Calculated properties

r2SCAN run on amorphous multicomponent oxide with In, Ga and Zn cations in a mole ratio of 3:1:1, In atom (neighbours O at 2.07, 2.14, 2.14, 2.21 and 2.27 Å; nearest metal Ga at 2.98 Å; 2.26 Å from the defect) at an O vacancy (charge +1; the missing O was bonded to 3 In and 1 Zn; nearest metals In at 2.1 Å, In at 2.3 Å, Zn at 2.6 Å, In at 2.7 Å and Zn at 2.9 Å) (remark: a learned potential made the glass; it may ionize in a larger cell; this form is never the stable one in HSE06) finished: net s spin on the atom (in its PAW sphere) = 0.033 electrons, net p spin on the atom (in its PAW sphere) = 0.016 electrons, net d spin on the atom (in its PAW sphere) = 0.003 electrons
r²SCAN on HSE06 geometries run on Si2N2O (Cmc21), C on N's site next to interstitial H, charge -1, spin 1/2, about C1 symmetry, nucleus: Si with 1 O at 1.64 Å, 2 N at 1.73 to 1.74 Å and 1 C at 1.78 Å, 2.44 Å from the atom with the most spin (remark: this charge is never the stable one; the isotropic part lacks core polarization) finished: isotropic ²⁹Si hyperfine coupling a = -3.17 MHz, axial ²⁹Si hyperfine coupling b (A∥ = a + 2b) = -4.00 MHz